CsNCO in No. 160; SevenNet-0 (machine-learned potential); minimum optical phonon frequency ω_min at the Γ point (imaginary modes negative): 82.09 cm-1
ordered In0.75Ga0.25P0.75Sb0.25 in No. 25; r²SCAN+SOC (remark: doubtful: the gap is so narrow that the bands may be inverted); harmonic mean of the directional hole effective masses: 0.086 mₑ
BaPt2 in No. 227; OFR2; density of states N(E) averaged over approximately E_F ± 0.2 eV: 0.548 states/eV per atom
AlPd2 in No. 139; MS-PBEl; density of states N(E) averaged over approximately E_F ± 0.2 eV: 0.366 states/eV per atom; average band velocity magnitude at E_F: 7.122 10⁵ m/s
AgSn2 in No. 12; DFT-LDA; volume: 22.6 A^3/atom
TaMoSi2C4 in P3m1, at 4 GPa; r²SCAN; density of states N(E) averaged over approximately E_F ± 0.2 eV: 0.391 states/eV per atom
MnFe3 in No. 194; HSE; total magnetic moment per atom: 3.36 μB/atom
Mn2FeCoAl8 in No. 139; DFT-LDA; total magnetic moment per atom: 0.19 μB/atom
M'-lutetium tantalate in No. 13, +2.4% biaxial strain in the (100) plane; DD-RSH-CAM; computed lowest direct bandgap: 7.316 eV
Zr4C3N in P4/mmm; r²SCAN; basal-plane resistivity due to electron-phonon scattering at room temperature: 16.90 μΩ-cm; 300 K lattice-scattering resistivity along c: 22.64 μΩ-cm; λ_e-ph: 0.387; electron mean free path at room temperature: 10.64 nm
WPt5Al4 in No. 123; GGA-PBEsol; E_f: -0.76 eV/atom
Li2MgZnAs2 in P-4m2; PET-OMat-S (machine-learned potential); volume: 18.8 A^3/atom